DFT results

According to r²SCAN+rVV10, the Ni_2 cluster on α-cristobalite SiO2(101) (2.4 OSiMe3/nm², 2.4 OH/nm²) (no reaction with the surface) (remark: this method missed its lab check; an atom lies within the surface; rests on an intact structure that is metastable against reacting with the surface) has a flat-lying to heaped or upright conversion energy of 0.46 eV.